## Al2Si2O5(OH)4 [P1], electrons
r2SCAN + SOC results
maximum power factor divided by relaxation time at 300 K: 2.9 ×10¹⁰ W/(m K² s)
maximum power factor divided by relaxation time at 600 K: 8.0 ×10¹⁰ W/(m K² s)
maximum power factor divided by relaxation time at 900 K: 15 ×10¹⁰ W/(m K² s)